AlH(CH3)Cl* dissociation to AlHCl* + CH3* on Ni2Al3(10-11)-Al by r²SCAN+rVV10//rev-vdW-DF2 (remark: the same calculation in rev-vdW-DF2 missed its lab check) → ETS − EIS, with the adsorbed reactant as initial state 0.89 eV, Ea,app (from the gas-phase reactant) -1.55 eV
gas-phase reaction MoCp2 + Si(OH)(OSiH3)3 → MoH(OSi(OSiH3)3)Cp2, second reactant: a molecular model of a lone silanol; surface modeled: silica by r²SCAN-D4//ωB97X-D3(BJ) (remark: not checked against measurements) → H(products) − H(reactants) at 298 K -143.1 kJ/mol
tantalum nitride (TaN) (Fm-3m), unsupported 1.09-nm-thick nanosheet with (110) faces, made, 7 atomic layers, 300 K, current along [001] by RPBE on rescaled r²SCAN geometries (remark: not checked against measurements) → ballistic electrical conductance per unit width with a rigid -0.2 eV shift of the Fermi level 12.0 G₀/nm, ballistic electrical conductance per unit width with a rigid -0.1 eV shift of the Fermi level 11.9 G₀/nm, ballistic electrical conductance per unit width with a rigid +0.1 eV shift of the Fermi level 9.90 G₀/nm, ballistic electrical conductance per unit width with a rigid +0.2 eV shift of the Fermi level 9.27 G₀/nm
C-type yttrium oxide, complex of Zr at the Y position and an O-site vacancy (Zr_{Y}–V_{O}), in its lowest form at each charge by HSEsol (remark: not checked against measurements) → lowest principal value of the defect elastic dipole, q = +1, Fermi energy at the valence-band maximum (expansion positive) -6.9 eV, middle principal elastic dipole moment at charge +1, Fermi level at VBM (sign convention: positive expands the crystal) -5.3 eV, elastic dipole tensor, max. principal value (q = +1, EF at VBM, > 0 for expansion) -3.6 eV
wurtzite ZnO co-doped with Na (16.7% of cation sites) and Ga (16.7% of cation sites), stress-free, one quasi-random Zn32Na8Ga8O48 cell, lowest unconstrained path found for polarization reversal in 48 formula units by HSE06 on r²SCAN+rVV10 geometries → calculated band-gap energy (at the transition state) 2.10 eV
reaction Ru(CH2CHCHCH2)(PhEt)(g) + 26/3 O3(g) → Ru(s) + 12 CO2(g) + 6 H2(g) + 2 H2O(g), PhEt: ethylbenzene by ωB97M-V with measured sublimation enthalpies (remark: this method missed its lab check) → enthalpy of reaction at 298 K -71.47 eV
H3O⁺-mediated Si–N hydrolysis in the SiN_x cluster model Si(OH)3-NHSiH3 in aqueous acid, 6 further explicit waters, etchant at 1 mol/L, associative path by LC-ωPBE-D3(BJ)/SMD//B3LYP-D4 (remark: this method missed its lab check; ωB97M-V's Si-N barriers are far below those from measured etch rates) → activation free energy at 25 °C (largest rise from the reactants or any earlier minimum) 41.2 kJ/mol, log10 of the reaction rate per bond in 1/s from the Eyring equation at 25 °C with 1 M etchant 5.6
Pca2₁ Hf0.5Zr0.5O2 with Sc on 12.5% and W on 6.25% of the cation sites, stress-free, one quasi-random Hf13Zr13Sc4W2O64 cell, uniform polarization reversal through the tetragonal structure by PBEsol (remark: not checked against measurements; the tetragonal structure is distorted) → switching barrier Eb 42.8 meV per formula unit, energy of the switched state referenced to the as-built state, dopants staying on the same sites 1.8 meV per formula unit, spontaneous polarization Ps (half the switched charge along c) 51.5 μC/cm2
ZnInGaO4 (R3m), Mn on Zn's site, ordered model, charge +1, 4 unpaired electrons by PBEsol (remark: its small supercell probably lowers the symmetry) → Mn–O distance (5th nearest O atom) 2.05 Å, Mn–O stretching force constant for the 5th nearest O atom 2.3 eV/Å²
ordered Hf0.5Zr0.5O2 (Pc), complex of Al at the Hf position and Ti at the Hf position (Al_{Hf}–Ti_{Hf}), polar orthorhombic phase, Hf and Zr in alternate (001) planes, charge -2, spin 1/2, about C1 symmetry, nucleus: Hf with 7 O at 2.01 to 2.32 Å, 3.77 Å from the atom with the most spin by PBEsol on HSE06 geometries (remark: hardly checked against measurements for such a metal; the isotropic part lacks core polarization) → ¹⁷⁷Hf Fermi contact hyperfine interaction 1.13 MHz, axial part (A∥ − A_iso)/2 of the ¹⁷⁷Hf hyperfine tensor 0.29 MHz
the reactant complex of the gas-phase ligand exchange ScBr3 + GeH4 → ScHBr2 + GeH3Br, singlet by ωB97X-D3(BJ) → S − S(separated reactants) at 298 K and 1 bar -113.8 J/(mol K), Sc···Ge separation in the additional bonding contact between the reactants 3.14 Å, Mayer bond order of the extra scandium–germanium bond connecting the two reactant fragments 0.24, Hirshfeld partial charge summed over the first reactant's atoms -0.22 e
gas-phase reaction Ru(C5Me5)2 → Ru(C5Me5) + C5Me5 by a collision-limit estimate on r²SCAN-D4//PBE0-D3(BJ) (remark: not checked against measurements) → log10 of the upper-bound first-order rate constant (s⁻¹) in the high-pressure limit at 200 °C -40.3, log10 of the upper-bound first-order rate constant (s⁻¹) in the high-pressure limit at 300 °C -29.5, log10 of the upper-bound first-order rate constant (s⁻¹) in the high-pressure limit at 400 °C -21.9
α-cristobalite SiO2(101) with 4.9 single silanols per nm², band of the Si-O stretch of OH bonded to Hf and Si (mixed with the motion of the slab's own bonds; one mode per cell) at the reacting site after the step B-O-H* + HfCl4 → B-O-HfCl3* + HCl (earlier: BCl3 binds at O-H and loses Cl as HCl, then H2O replaces the grafted group's Cl with OH, releasing HCl (twice)), 1.6 nm² cell by r²SCAN+rVV10 (remark: the product may have lower forms) → average length of the stretching bonds 1.657 Å, Cartesian harmonic force constant k coupling the two atoms along their bond 21.1 eV/Å², weight of the assigned motion in the band 59 %
GeCl4 on clean monoclinic HfO2(-111), coverage 0.76 per nm², intact by ωB97M-V//r²SCAN+rVV10 (remark: not checked against measurements; at best metastable, as a reacted form is lower in r2SCAN+rVV10) → adsorption energy, negative when adsorption is favourable -1.91 eV
the gas-phase dissociative ionization e⁻ + NbF4(OtBu) → NbF4⁺ + OtBu + 2 e⁻ by PBE0-D3(BJ)//ωB97X-D3(BJ) (remark: not checked against measurements) → thermochemical threshold at 0 K 12.16 eV
Ru(0001)/w-Al0.67Sc0.33N(0001)/Ru(0001) junction in short circuit, 8 cation planes thick, ordered alloy with zigzag chains of the rarer cation, hcp Ru strained to fit the film, abrupt single-domain model, with 1/3 N removed for each outermost cation at its top interface, polarized toward the top interface by PBEsol on r²SCAN+rVV10 geometries (remark: the same calculation in HSE06 missed its lab check) → electron Schottky barrier height with polarization pointing away from the interface 1.09 eV, electron injection barrier at the electrode to which the polarization points 0.61 eV, depth of the valence-band maximum below the electrode Fermi level (P away from the interface) 1.63 eV, hole SBH at the interface on the head side of the polarization vector 2.10 eV